According to r²SCAN, MoRu₂ in P6₃/mmc has an absorption cross section per unit volume of a small sphere in water from 400 to 700 nm of 7.0 μm²/μm³ and an absorption cross section per unit volume of a small sphere in water from 700 to 1350 nm of 2.0 μm²/μm³.